HCHO on Ir(111) precovered with 0.25 ML O in fcc sites, (2×2) cell, undissociated, 0.98 molecules/nm² by r2SCAN+rVV10 (remark: at best metastable, as a reacted form is lower in r2SCAN+rVV10) => shortest bond from adsorbate O to surface Ir 2.14 Å, shortest bond from adsorbate C to surface Ir 2.08 Å, largest change in C-O bond length on adsorption 0.222 Å, largest change in C-H bond length on adsorption -0.017 Å